First-principles data

h-BN [P63/mmc], C(B)-Mg(B) associate
functional: PBE0
remark: C_B–Mg_B(-2) has rearranged away from the named sites
transition level (0/2−) above Ev: 5.30 eV

M'-YTaO4 [P2/c], Ta(Y)
functional: DD-RSH-CAM
double acceptor level (−/2−) above Ev: 6.13 eV
double acceptor level (−/2−) below Ec: 0.81 eV
triple acceptor level (2−/3−) above Ev: 6.30 eV
triple acceptor level (2−/3−) below Ec: 0.63 eV
transition level (3−/4−) above Ev: 6.84 eV
transition level (3−/4−) below Ec: 0.09 eV

Sr2NbN3 [C2/c], S on N's site, site 8f at 0.17 0.34 0.37
functional: HSE06
donor level (+/0) above Ev: 2.39 eV
donor level (+/0) below Ec: 0.97 eV
acceptor level (0/−) above Ev: 2.82 eV
acceptor level (0/−) below Ec: 0.54 eV

KSc2F7 [Cmmm], Mg(Sc)
functional: r2SCAN with HSE06 band edges
remark: further charges may be stable
acceptor level (0/−) above Ev: 3.10 eV
acceptor level (0/−) below Ec: 5.24 eV

ordered In0.5Ga1.5O3 [P-1], V(In)
functional: HSE06
triple acceptor level (2−/3−) above Ev: 2.40 eV
triple acceptor level (2−/3−) below Ec: 1.36 eV

Th3P4-type Hf3N4, Si(N)
functional: DD-RSH-CAM
transition level (3+/+) above Ev: 1.00 eV
transition level (3+/+) below Ec: 0.87 eV
transition level (+/−) above Ev: 1.34 eV
transition level (+/−) below Ec: 0.53 eV

Pb5O4(SO4) [P21/c], Tl(Pb), 4e (0.38, 0.06, 0.62)
functional: HSE06
transition level (+/−) above Ev: 0.88 eV
transition level (+/−) below Ec: 2.57 eV

SrSnO3 [Imma], Sm(Sr)
functional: r2SCAN with HSE06 band edges
remark: further charges may be stable; The perfect crystal gains by a distortion that a defect or a carrier set off in another calculation, so it is probably unstable at 0 K, and these numbers are for the undistorted form; 4f levels left out
donor level (+/0) above Ev: 3.45 eV
donor level (+/0) below Ec: 0.02 eV

Ca4MgSi2N6 [Fddd], V(N), 16f (0.12, 0.49, 0.12)
functional: r2SCAN with HSE06 band edges
acceptor level (0/−) above Ev: 3.44 eV
acceptor level (0/−) below Ec: 0.21 eV

diamond cubic Si [Fd-3m], Mg(i)
functional: r2SCAN with HSE06 band edges
remark: further charges may be stable
double donor level (2+/+) above Ev: 1.04 eV
double donor level (2+/+) below Ec: 0.11 eV
donor level (+/0) above Ev: 1.12 eV
donor level (+/0) below Ec: 0.03 eV
experiment: Si (Fd-3m): defect level below the conduction band = 0.11 eV (for Mg, double donor, first level, interstitial Mg, absorption and ESR), defect level below the conduction band = 108 meV (single crystal, for Mg, interstitial double donor, neutral Mg0 (0/+), optical absorption), defect level below the conduction band = 0.1075 eV (for Mg, donor, interstitial Mg(0))

wolframite InTaO4, Ta(i)
functional: r2SCAN with HSE06 band edges
remark: further charges may be stable
transition level (5+/3+) above Ev: 3.11 eV
transition level (5+/3+) below Ec: 2.19 eV
triple donor level (3+/2+) above Ev: 3.94 eV
triple donor level (3+/2+) below Ec: 1.35 eV
double donor level (2+/+) above Ev: 4.00 eV
double donor level (2+/+) below Ec: 1.30 eV

Sc3InS6 [R3], In vacancy
functional: r2SCAN with HSE06 band edges
remark: further charges may be stable
transition level (3+/+) above Ev: 0.39 eV
transition level (3+/+) below Ec: 2.02 eV
transition level (+/3−) above Ev: 0.92 eV
transition level (+/3−) below Ec: 1.49 eV